| Compound | Space group | Theory | Theoretical band-gap energy [eV] |
|---|---|---|---|
| AsGa3P2 | No. 21 | HISS | 2.27 |